We ran r2SCAN+U on Fe4 Ga1 Li1 O8 (F-43m) and found that its calculated smallest direct gap is 2.00 eV.

We ran r2SCAN+rVV10 on Pt1 Sb1 Te1 (P2_13) (spin-paired calculation) and found that its crystallographic density Dx is 10.40 g cm⁻³, its cohesive energy (E_coh) is 4.24 eV/atom and its DOS at the Fermi level is 0.427 per eV per atom.